First-principles data

Task: estimate the HSE06 result for monoclinic (P21/c) HfO2 with W on 12.5% of the cation sites and compensating vacancies on 6.25% of the cation sites (stress-free, one quasi-random Hf26W4O64 cell) (remark: not checked against measurements).
Answer: average ion-clamped dielectric constant ε_∞ 4.34

Task: estimate the r²SCAN result for tetragonal (P42/nmc) ZrO2:Sr with Sr at a cation-site fraction of 3.12% and compensating V_O at an O-site fraction of 1.56% (clamped to the polar phase's (111) plane at -2% biaxial strain, in its own lowest orientation, one quasi-random Zr31SrO63 cell) (remark: not checked against measurements; the tetragonal cell is distorted, and is tetragonal only on average).
Answer: average ion-clamped dielectric constant ε_∞ 4.95